Simulation summary

Q: What does r2SCAN give for cubic InAu₆Ba₁₂ (Im-3, No. 204)?
A: The E_form is -0.6 eV/atom.

Task: estimate the r2SCAN result for tetragonal AlHfIr₂ (P4/mmm, No. 123).
Answer: E_form -1.0 eV/atom

Q: What does r2SCAN give for monoclinic Ir₂La₂Si (C2/c, No. 15)?
A: The E_form is -0.9 eV/atom.

Q: What does r2SCAN+rVV10 give for monoclinic PuCdNa₂Se₄ (P2/m, No. 10)?
A: The E_form is -1.3 eV/atom.

Q: What does r2SCAN+rVV10 give for monoclinic C₁₂H₁₈IN (P2₁, No. 4)?
A: The E_form is -0.1 eV/atom.

Q: What does r2SCAN give for tetragonal AlCo₅Ta₂B₂ (P4/mbm, No. 127)?
A: The E_form is -0.5 eV/atom.

Q: What does r2SCAN give for monoclinic HfAgGe₂O₇ (C2, No. 5)?
A: The E_form is -2.0 eV/atom.

Q: What does r2SCAN+U+rVV10 give for monoclinic MoRbBr₃Cl₃ (Cm, No. 8)?
A: The E_form is -1.1 eV/atom.

Q: What does r2SCAN+U give for monoclinic Fe₂Cs₉O₈ (C2/c, No. 15)?
A: The E_form is -1.5 eV/atom.

Task: estimate the r2SCAN+rVV10 result for monoclinic Ba₄TeI₄ (C2/m, No. 12).
Answer: E_form -1.9 eV/atom

Task: estimate the r2SCAN result for monoclinic PaLaCa₂N₄ (P2/m, No. 10).
Answer: E_form -1.6 eV/atom

Task: estimate the r2SCAN result for Ba5Nb3O3F20 (P63/m).
Answer: E_form -3.7 eV/atom

Q: What does r2SCAN give for monoclinic CaTiP₂O₈ (C2/c, No. 15)?
A: The E_form is -2.9 eV/atom.

Q: What does r2SCAN+rVV10 give for Y8SbP3Te4 (R-3m)?
A: The E_form is -1.7 eV/atom.

Q: What does r2SCAN give for orthorhombic PdNiMg₂Ge₂ (Ibam, No. 72)?
A: The E_form is -0.4 eV/atom.

Q: What does r2SCAN+rVV10 give for rhombohedral MoNb₃SeS₇ (R3m, No. 160)?
A: The E_form is -1.1 eV/atom.